{"compound": "Zn diffusion along the coincidence interface between Cu (111) and the Ta-terminated (0001) face of WC-type TaN", "system": "coincidence-site match of 4:3 surface cells, θ = 30°, TaN strain -0.6%, -0.6%", "method": "r²SCAN", "remark": "this method missed its lab check; an idealized interface", "energy of substitutional Zn above the most favourable Zn configuration there [eV]": 0.00, "energy of the Zn–vacancy pair on the Cu lattice sites above the Zn ground-state configuration there [eV]": 0.59}
{"compound": "Zn diffusion along the Cu(111)/Ti(0001) coincidence interface", "system": "CSL-type match of 4:3 surface cells, in-plane rotation 30°, Ti strain -0.6% and -0.6%", "method": "r²SCAN", "remark": "this method missed its lab check; an idealized interface", "energy of substitutional Zn above the most favourable Zn configuration there [eV]": 0.00, "energy of the Zn–vacancy pair on the Cu lattice sites above the Zn ground-state configuration there [eV]": 0.65, "relative energy of the Zn interstitial or interstitialcy, referenced to the most stable Zn state there [eV]": 1.20}
{"compound": "Zn diffusion along the Σ5 (310)[001] symmetric tilt grain boundary in fcc Rh", "method": "GGA-PBEsol", "remark": "the same calculation in r2SCAN missed its lab check", "energy of substitutional Zn above the most favourable Zn configuration there [eV]": 0.00, "energy of the Zn–vacancy pair on the Rh lattice sites above the Zn ground-state configuration there [eV]": 1.36, "relative energy of the Zn interstitial or interstitialcy, referenced to the most stable Zn state there [eV]": 0.63}